Simulation summary

formula  space group  case  method  remark  total spin moment m_s of the cell [μB]  highest spin moment of any atom [μB]
Cd3Hg2ZnTe6  P3m1  In substituting for Hg (site 2 of 2), 25% In  LDA  doubtful  0.000  0.000